DFT results

According to r2SCAN, CrTi₂MoN₄(112̄0) (P3m1, #156) (4.2 Å film) has a WF of 3.6 eV. According to PBEsol, Hf3Ti3Al2 (Pmmm) has a DOS within ~0.4 eV of EF of 0.968 states/eV per atom.